Calculated properties

1. ReMo<sub>2</sub>S<sub>3</sub>Se<sub>2</sub>Te (No. 8): r2SCAN+rVV10 density of electronic states g(E) within roughly 0.4 eV on either side of the Fermi level 0.517 states/eV per atom
2. WCu<sub>5</sub> (No. 65): PBEsol density of electronic states g(E) within roughly 0.2 eV on either side of the Fermi level 0.683 states/eV per atom, polycrystalline shear modulus in the Voigt-Reuss-Hill approximation 57.29 GPa, modulus of elasticity (Hill average) 156.4 GPa, VRH Poisson's ratio 0.365, longitudinal sound speed in the polycrystalline material 4.859 km/s, S-wave velocity of the polycrystalline material 2.241 km/s